Within r²SCAN, interfacial N in the Rh(111)/Si3N4(0001) coincidence interface (beta polymorph of Si3N4) (one solute atom per 1.56 nm², matched at 25:3 surface cells, rotated by 30°, Si3N4 strained by 2% and 2%) (remark: this method missed its lab check; an idealized interface, with no sites tried inside the Si3N4; the host has moments that may be an artifact; may not be fully relaxed; includes a transfer of charge that parted faces wouldn't have) is found to have a change in ideal work of separation per segregant atom, Rice-Wang thermodynamic model, segregant on the Si3N4 fracture surface (negative if embrittling) of 1.33 eV and a W_sep(segregated) − W_sep(clean) per unit area, solute on the Si3N4 fracture surface of 0.14 J/m2.
Within rev-vdW-DF2, the reaction MoO(C2H5)Cl2* → MoO(C2H4)Cl2* + H* on Mo(110) (remark: this method missed its lab check) is found to have a forward activation barrier from the adsorbed reactant of 0.51 eV.
Within rev-vdW-DF2//r²SCAN+rVV10, the reaction O-H* + SiHCl3 → O-SiHCl2* + HCl on amorphous SiO2 with a methylated surface, used as a model of SiOCH, having 2.8 Si-CH3 and 1.4 OH per square nanometer (1.45 nm² cell) (remark: r2SCAN+rVV10 missed its lab check on barriers; a higher saddle may lie on the way; one patch of a glass that a learned potential made; the slab may have a lower form) is found to have an Ea from the adsorbed state of 0.91 eV and an ETS relative to the separated reactants of 0.45 eV.
The reaction Si2H6(g) → Si2H5* + H* (dissociative adsorption) at the two atoms of one dimer (bare Ge and bare Ge) on clean germanium (001) 2×1 surface under an equibiaxial in-plane strain of −1.5% (2.48 nm² cell) was studied in r²SCAN+rVV10 (remark: not checked against measurements), where its E_ads before reaction (negative = bound) equals -0.53 eV and its energy change on going from the separated reactants to the product equals -1.78 eV.